Computed values

Formula  Space group  Method  Result
NbNaS$_2$  P6$_3$/mmc, hexagonal  r2SCAN  mass per unit volume 4.19 g/cc; E$_{compound}$ − E$_{competing}$ phases -55 meV atom⁻¹; atomization energy per atom 4.78 eV/atom
Ag$_5$Sc  C2/m, monoclinic  r2SCAN  mass per unit volume 9.04 g/cc; E$_{compound}$ − E$_{competing}$ phases 61 meV atom⁻¹; atomization energy per atom 3.16 eV/atom; density of states at the Fermi level 0.46 per eV per atom
AlZn$_2$AgSe$_4$  I$\bar{4}$, tetragonal  r2SCAN+rVV10  mass per unit volume 5.17 g/cc; E$_{compound}$ − E$_{competing}$ phases 20 meV atom⁻¹; atomization energy per atom 3.38 eV/atom
Al$_2$AuPd$_4$Y  I4/mmm, tetragonal  r2SCAN  mass per unit volume 9.89 g/cc; E$_{compound}$ − E$_{competing}$ phases 0 meV atom⁻¹; atomization energy per atom 4.81 eV/atom; density of states at the Fermi level 0.21 per eV per atom
La$_2$GeAs  Cmcm, orthorhombic  r2SCAN  mass per unit volume 6.13 g/cc; E$_{compound}$ − E$_{competing}$ phases 19 meV atom⁻¹; atomization energy per atom 5.02 eV/atom; density of states at the Fermi level 0.42 per eV per atom
Ru$_3$Hf$_2$Y  P$\bar{3}$m1, trigonal  r2SCAN  mass per unit volume 11.75 g/cc; E$_{compound}$ − E$_{competing}$ phases 33 meV atom⁻¹; atomization energy per atom 6.62 eV/atom; density of states at the Fermi level 0.26 per eV per atom
AgIn3Sb2Te2  P-4m2  r2SCAN+rVV10  mass per unit volume 5.79 g/cc; E$_{compound}$ − E$_{competing}$ phases 12 meV atom⁻¹; atomization energy per atom 2.97 eV/atom
tetragonal TbPd2Si2  I4/mmm, No. 139  r2SCAN  mass per unit volume 8.37 g/cc; E$_{compound}$ − E$_{competing}$ phases -69 meV atom⁻¹; density of states at the Fermi level 0.42 per eV per atom